DFT results

[DFT (r2SCAN)] Hf4PtPd (P4/mmm), Al substituting for Pt, 1 in 4: substitutional energy = 1.87 eV
[BLYP] InBi (P4/nmm), Mn substituting for In, 1 in 16: spin polarization near the Fermi level = 4.49 %, net spin magnetic moment per cell = 4.223 Bohr magnetons, maximum spin magnetic moment on a single atom = 4.263 Bohr magnetons
[hybrid DFT (HSE06)] (010)-oriented Cd4HgSeTe4 surface (Imm2), 11.4 Å thick film: calculated minimum direct band gap = 1.523 eV
[hybrid DFT (HSE06)] Mg2ScNbO6 (R3), Hf substituting for Nb, 1 in 4: calculated largest Eg near the Fermi energy = 4.821 eV, calculated energy gap between occupied and unoccupied states = 0.309 eV, net spin magnetic moment per cell = 1 Bohr magnetons, maximum spin magnetic moment on a single atom = 0.266 Bohr magnetons